DFT results

crystal  symmetry  method  calculated HOMO-LUMO energy gap ΔEHL [eV]
Ca3Ag3As2Sb  P31m  r2SCAN+D4  0.028